ωB97M-V//ωB97X-D3(BJ) run on the gas-phase dissociation AlH2Br⁺ → AlH2 + Br⁺ (remark: not checked against measurements) finished: energy change on dissociation at 0 K = 5.76 eV
ωB97M-V//ωB97X-D3(BJ) run on gas-phase dissociation Ir(Me-amd)⁺ → Ir + Me-amd⁺ (rearranged), Me-amd: N,N'-dimethylacetamidinato (remark: not checked against measurements; includes a large, rough spin-orbit shift) finished: energy change on dissociation at 0 K = 5.10 eV
ωB97M-V//ωB97X-D3(BJ) run on the gas-phase dissociation Ir(acac)3⁺ → Ir(acac)2⁺ + acac, acac: acetylacetonato (remark: not checked against measurements) finished: energy change on dissociation at 0 K = 3.40 eV
ωB97M-V//ωB97X-D3(BJ) run on gas-phase bond cleavage in GeHBr⁻ yielding GeBr + H⁻ (remark: not checked against measurements) finished: energy change on dissociation at 0 K = 3.35 eV
ωB97M-V//ωB97X-D3(BJ) run on the gas-phase dissociation GaH(OiPr)⁻ → GaH + OiPr⁻ (remark: not checked against measurements) finished: energy change on dissociation at 0 K = 2.17 eV
ωB97M-V//ωB97X-D3(BJ) run on the gas-phase dissociation InMe(iBu)⁻ → InMe + iBu⁻ (remark: not checked against measurements) finished: energy change on dissociation at 0 K = 2.22 eV
ωB97M-V//ωB97X-D3(BJ) run on gas-phase dissociation Mo(NtBu)2(OH)⁻ → Mo(NtBu)(OH) + NtBu⁻ (remark: not checked against measurements) finished: energy change on dissociation at 0 K = 5.50 eV
ωB97M-V//ωB97X-D3(BJ) run on the gas-phase dissociation Mo(iPrCp)H⁻ → Mo(iPrCp) + H⁻ (remark: not checked against measurements; a ground state's spin is unsure) finished: energy change on dissociation at 0 K = 3.26 eV
ωB97M-V//ωB97X-D3(BJ) run on reaction CoO(OH)⁺(g) → Co(OH)⁺(g) + O(g) (remark: not checked against measurements; unsure, as CCSD(T) disagrees; a ground state's spin is unsure; spin-contaminated) finished: energy change on dissociation at 0 K = 1.71 eV
ωB97M-V//ωB97X-D3(BJ) run on the gas-phase dissociation SbOF2⁺ → SbF2⁺ + O (remark: not checked against measurements; a ground state's spin is unsure) finished: energy change on dissociation at 0 K = 0.69 eV
ωB97M-V//ωB97X-D3(BJ) run on TiCl4⁻ + NH3 dissociation channel of gas-phase TiCl4(NH3)⁻ (remark: not checked against measurements; far from the other functionals) finished: energy change on dissociation at 0 K = 0.44 eV
ωB97M-V//ωB97X-D3(BJ) run on Mo(O)H⁻(g) → MoO⁻(g) + H(g) (remark: not checked against measurements; a ground state's spin is unsure) finished: energy change on dissociation at 0 K = 3.01 eV
ωB97M-V//ωB97X-D3(BJ) run on gas-phase fragmentation of precursor ion H2SO4⁺ to product ion SO2(OH)⁺ and neutral OH, parent molecule: sulfuric acid (remark: not checked against measurements) finished: energy change on dissociation at 0 K = 2.05 eV
ωB97M-V//ωB97X-D3(BJ) run on the gas-phase dissociation LaCl2(OMe)⁻ → LaCl2 + OCH3⁻ (remark: not checked against measurements) finished: energy change on dissociation at 0 K = 4.49 eV
ωB97M-V//ωB97X-D3(BJ) run on gas-phase dissociation SiMe2(SiH3)⁻ → SiMe(SiH3) + CH3⁻ (remark: not checked against measurements) finished: energy change on dissociation at 0 K = 4.12 eV
ωB97M-V//ωB97X-D3(BJ) run on the gas-phase dissociation C5F12⁻ (much stretched) → n-C3F7⁻ + C2F5, parent molecule: perfluoropentane (remark: not checked against measurements) finished: energy change on dissociation at 0 K = 1.84 eV
ωB97M-V//ωB97X-D3(BJ) run on gas-phase dissociation ZrMeCl3⁺ → ZrCl3 + CH3⁺ (remark: not checked against measurements) finished: energy change on dissociation at 0 K = 3.08 eV
ωB97M-V//ωB97X-D3(BJ) run on the gas-phase dissociation Y(SMe)3⁻ → Y(SMe)2 + SMe⁻ (remark: not checked against measurements) finished: energy change on dissociation at 0 K = 2.98 eV
ωB97M-V//ωB97X-D3(BJ) run on gas-phase bond cleavage in BBr2I⁻ yielding BBr2 + I⁻ (remark: not checked against measurements) finished: energy change on dissociation at 0 K = 1.41 eV
ωB97M-V//ωB97X-D3(BJ) run on gas-phase dissociation BHMe⁺ → BH + CH3⁺ (remark: not checked against measurements) finished: energy change on dissociation at 0 K = 6.46 eV
ωB97M-V//ωB97X-D3(BJ) run on gas-phase dissociation TaEtCl⁺ (rearranged) → TaCl⁺ + C2H5 (remark: not checked against measurements) finished: energy change on dissociation at 0 K = 3.75 eV
ωB97M-V//ωB97X-D3(BJ) run on gas-phase dissociation Mo(iPrCp)2H2⁺ → Mo(iPrCp)H2 + iPrCp⁺ (rearranged) (remark: not checked against measurements) finished: energy change on dissociation at 0 K = 6.08 eV
ωB97M-V//ωB97X-D3(BJ) run on RuFCl⁻(g) → RuCl⁻(g) + F(g) (remark: not checked against measurements) finished: energy change on dissociation at 0 K = 5.85 eV
ωB97M-V//ωB97X-D3(BJ) run on gas-phase dissociation InCl(NMe2)⁻ → InCl + NMe2⁻ (remark: not checked against measurements) finished: energy change on dissociation at 0 K = 2.56 eV